[DFT (PBEsol)] Fe11Si5 (Pm-3m), Pb substituting for Si (Pb_Si) (site 3 of 3), 1/10 substitution: density of states within about 0.4 eV of the Fermi level = 0.819 states/eV per atom, spin polarisation near the Fermi level = 32.72 %, net spin moment of the cell = 24.86 μB, largest spin moment on one atom = 2.634 μB